Calculations on ordered W0.75Mo0.25S2 in Imm2, orthorhombic (uniaxial strain ∥ [100]: -2%) with GFN1-xTB (tight binding) yield a mean electron effective mass of 1.11 electron masses. With r²SCAN, we obtain for zinc vanadium oxide (ZnV2O6) in C2, monoclinic ((001) biaxial strain, ε = +2.25%) (remark: doubtful: the k-points may have missed a band edge, or a crossing of bands) a mean electron effective mass of 4.28 electron masses. With DFT-LDA, we obtain for ordered GaP0.5As0.5 in Pm, monoclinic ((010) biaxial strain, ε = +1.2%) a mean electron effective mass of 0.07 electron masses. Calculations on InB7N8 in Cmm2, orthorhombic with DFT-LDA yield a mean electron effective mass of 0.72 electron masses.